free-standing HfO2 slab (parent phase: polar orthorhombic Pca21, orientation: (101), cation layers: 8), polar axis c, with 1 × (F⁻ added on the positive face and O replaced by F on the negative face) per 36 Å² cell by HSE06 on r2SCAN+rVV10 geometries (remark: not checked against measurements; the bare film is only metastable) → energy change from the bare film (per pair of charges put on the faces, taking up HF and giving off H2O, negative if favorable) -4.083 eV, change in ionisation energy from the bare film (from the bulk band edge, mean of both faces) 0.63 eV
a-SiO2 terminated by OH at an areal density of 4.1 nm⁻², band of the rock of CH3 bonded to N (one mode per cell) at the reacting site after the step O-H* + (O)2Hf(NEtMe)2* → (O)3Hf(NEtMe)* + HNEtMe (earlier: Hf(NEtMe)4 binds at O-H and loses NEtMe as HNEtMe, then the grafted group loses NEtMe as HNEtMe to another O-H), 1.5 nm² cell by rev-vdW-DF2 (remark: not checked against measurements; one small patch, and a learned potential made the glass; the product may have lower forms) → infrared intensity (per cell, field normal to the surface) 0.2 km/mol